Simulation summary

1. AuCu2GaTe4 (No. 121), neutral gallium interstitial, supercell size: 32 atoms: r2SCAN meta-GGA largest displacement of a host atom 0.240 angstrom
2. Y3Ni7Ge4 (No. 12), neutral nickel on the germanium site (6-fold site), pure-element reservoirs, 28-atom supercell: r2SCAN meta-GGA defect formation enthalpy ΔHf 1.35 eV
3. Cd2STe (No. 31): PET-OMAD-S+D3(BJ) (machine-learned potential) E_f -0.45 eV per atom
4. SnTe5 (No. 10), (100) facet, film 16.4 angstroms in thickness: r²SCAN+D3(BJ)-ATM electronic DOS in a window of about ±0.2 eV centered on the Fermi energy 0.666 states/eV per atom
5. YHg3 (No. 194), silver-on-mercury substitution, 1 in every 18 substituted: TM (remark: doubtful: it includes the strain energy of another functional's geometry) ΔE_sub 0.29 eV
6. Sr4AuGa (P4/mmm), (110) surface, 10.9 Å film: WC workfunction 1.66 eV
7. BaSrIn4P4 (No. 10): r²SCAN+D3(BJ) theoretical energy band gap 0.45 eV
8. IrCo2 (No. 12), (001) facet, film 17.5 angstroms in thickness: DFT (PBEsol) specific surface energy 2.72 J m-2
9. YNi2Ge, (10-10)-cut slab, thickness: approx. 10 Å, indexing: ordered cell, substitution: Pt for outermost Ni: DFT (PBEsol) average nearest-neighbor distance 2.498 angstrom, out-of-plane distance between the outermost atoms 9.265 angstrom, shortest interatomic distance between a substituted site and the remainder of the film 2.472 angstrom
10. NbRu3Si2 (No. 123), neutral niobium on the ruthenium site (13-fold site), pure-element reservoirs, 24-atom supercell: PET-OMat-S (machine-learned potential) defect formation enthalpy ΔHf 1.57 eV
11. Mg3Zn3Ga2 (No. 63): r2SCAN meta-GGA electronic DOS in a window of about ±0.4 eV centered on the Fermi energy 0.277 states/eV per atom
12. MnFeCo2As2 (No. 26): PBEsol+SOC electronic DOS in a window of about ±0.4 eV centered on the Fermi energy 0.777 states/eV per atom, highest spin magnetic moment among all atomic sites 3.157 μB, highest atom-resolved orbital moment mL in absolute value 0.061 μB
13. Mg2Ru2Sn (No. 127), (100) facet, film 9.9 angstroms in thickness: SG4 workfunction 3.81 eV
14. Sr2ZnO2I2 (No. 12): DFT (PBEsol) theoretical largest eigenvalue gap in the neighborhood of the Fermi level 3.249 eV, theoretical electronic gap between occupied and empty levels 3.249 eV
15. Ti2Ni2Ag (No. 127), tantalum-on-titanium substitution, 1 in every 12 substituted: r²SCAN+SOC ΔE_sub 0.63 eV
16. YIrGa (Pnma), (001) surface, 3.8 Å film: DFT (PBEsol) (remark: doubtful) electronic DOS in a window of about ±0.2 eV centered on the Fermi energy 0.498 states/eV per atom
17. MoNi7 (No. 225), tantalum-on-molybdenum substitution, 1 in every 4 substituted: DFT (PBEsol) electronic DOS in a window of about ±0.4 eV centered on the Fermi energy 1.298 states/eV per atom, spin polarisation near the Fermi level -21.74 %, total spin moment per cell 5.942 μB, highest spin magnetic moment among all atomic sites 0.714 μB
18. LaScNi4 (No. 216), neutral scandium on the lanthanum site, supercell size: 24 atoms: r2SCAN meta-GGA mean radial displacement of the defect's first coordination shell (positive outward) -0.077 angstrom, largest displacement of a host atom 0.091 angstrom
19. SrIn5 (No. 216), silver-on-indium substitution (6-fold site), 1 in every 20 substituted: MS0 (remark: doubtful) electronic DOS in a window of about ±0.4 eV centered on the Fermi energy 0.462 states/eV per atom
20. Sn4SbAs2 (No. 121), indium-on-antimony substitution, 1 in every 5 substituted: r2SCAN meta-GGA unit-cell parameter a 5.778 angstrom, length of lattice vector c 12.77 angstrom, mean distance between the dopant and its 4 nearest neighbours 2.955 angstrom, change in cell volume per atom -0.311 %
21. orthorhombic InS (Pnnm), Cr substituting for In, 1 in 16: PBEsol+DMFT largest local d moment surviving at long times in the paramagnet 3.153 μB, largest instantaneous d-shell magnetic moment 3.367 μB
22. delafossite copper(I) aluminate (No. 166), antimony-on-copper substitution, 1 in every 13 substituted: WC total spin moment per cell 2 μB, highest spin magnetic moment among all atomic sites 0.498 μB
23. δ′-niobium mononitride (No. 194), tungsten-on-niobium substitution, 1 in every 18 substituted: MACE-MPA-0 (machine-learned potential) ΔE_sub 2.43 eV
24. Pb3SSeTe (C2/m), (100) surface, 13.0 Å film: HSE06 hybrid DFT electron affinity 3.54 eV